| compound | space group | system | functional | result | experiment |
|---|---|---|---|---|---|
| ZnBr3 | C2 | keeping the CdBr3 lattice | HSE | theoretical smallest direct gap 3.647 eV; hole effective mass (harmonic mean over directions) 2.291 m_e | - |
| AgCd2GaS4 | Pmn21 | - | GGA-PBEsol | hole effective mass (harmonic mean over directions) 0.358 m_e | - |
| Pb2YNbO6 | C2/m | +1.6% (001) biaxial strain | PET-OMat-S (machine-learned potential) | total energy per atom referenced to zero strain 4.251 meV per atom; average in-plane stress (σxx + σyy)/2 (tensile > 0) 2.855 GPa | - |
| Nb4Pd4Si3Ge | Pm | -3.6% uniaxial strain along [010], other dimensions held | r²SCAN | avg. NN distance rNN 2.481 angstrom; minimum first-shell distance around Pd 2.362 angstrom; longest Pd bond length in the first coordination shell 3.135 angstrom | - |
| V2CO | P63/mmc | - | r²SCAN | electronic DOS in a window of about ±0.2 eV centered on the Fermi energy 0.549 states/eV per atom | - |
| arsenic(II) sulfide (AsS) | C2/c | P = 3 GPa | GW (G₀W₀@r2SCAN) | theoretical VBM–CBM gap 1.7 eV | AsS (α-realgar, P21/c) at ambient pressure: band gap = 2.4 eV |
| MoB | I41/amd | -3% uniaxial strain along [001] | mBEEF | electronic DOS in a window of about ±0.2 eV centered on the Fermi energy 0.307 states/eV per atom; total energy per atom referenced to zero strain 15.19 meV per atom; uniaxial stress (tension positive) -16.14 GPa | - |
| Sr2LuO3F | P4/nmm | keeping the Sr2ScO3F lattice | HSE | theoretical VBM–CBM gap 4.7 eV | - |